Simulation summary

| Crystal | Symmetry | Case | Theory | Remark | Result |
|---|---|---|---|---|---|
| GaCoRh2 | Fm-3m | (331)-oriented surface | DFT (r2SCAN) | - | surface energy per unit area 2.08 J/m^2 |
| WHf2O7 | P4/nmm | - | r2SCAN+rVV10 | - | E_form -2.96 eV per atom |
| RuFeMg | Imma | - | DFT (r2SCAN) | - | modulus of rigidity 59 GPa; Young's modulus (Y) 154 GPa |
| W4Fe2Ge | I4/mmm | - | DFT (r2SCAN) | - | E_form 0.03 eV per atom |
| Sn4O9P2 | I-42m | - | r2SCAN+rVV10 | - | compression modulus 28 GPa |
| MnCrTiC | P4/mmm | - | DFT-PBEsol | - | compression modulus 201 GPa |
| Fe6Mn2Zr | I4_1/amd | (116)-oriented surface | DFT (r2SCAN) | - | surface energy per unit area 2.04 J/m^2 |
| In3Mn2Nb3 | P4/mmm | - | a learned potential, on a structure that the potential relaxed and DFT didn't | - | mean atomic volume of the structure optimised with a machine-learned potential and not with DFT 18.12 A^3/atom; MLFF formation energy E_form of the MLFF-optimised structure without DFT re-optimisation 0.018 eV per atom; MLIP energy above competing phases (MLIP-relaxed structure, no DFT relaxation) 132 meV per atom |
| NbTaSi2N6 | Pmm2 | - | DFT (r2SCAN) | - | magnetic moment 0.00 Bohr magnetons per atom |
| CoNiCa2N2 | P4_2/mnm | double counting: fixed, bands: r2scan, kelvin: 600 | r2SCAN+DMFT at 600 K with a fixed double counting, paramagnetic | - | band gap of the paramagnetic state from DMFT 0.0 eV; DMFT long-time local moment along one axis in the paramagnetic state, maximum over sites 1.30 μB |
| Fe2CrP3 | P2_1/c | - | DFT (r2SCAN) | - | E_form -0.44 eV per atom |
| TcO3 | P6/mmm | - | DFT (r2SCAN) | the magnetic order is undecided | magnetic moment 0.09 Bohr magnetons per atom |
| VNi3O5 | P-1 | - | r2SCAN+U | - | computed smallest valence-to-conduction band separation at the same k-point 1.29 eV |
| SrBa2Ge2 | Pnma | - | DFT (r2SCAN) | - | density 5.00 g/cm³; E_hull (compound itself excluded from the hull) 85 meV per atom; E_coh 3.33 eV per atom; total density of states (TDOS) at EF 0.11 per eV per atom |
| copper(I) vanadate (Cu3VO4) | I-42m | - | r2SCAN+U | - | volume 11.5 A^3/atom |
| VNiB | F-43m | - | DFT (r2SCAN) | - | compression modulus 228 GPa |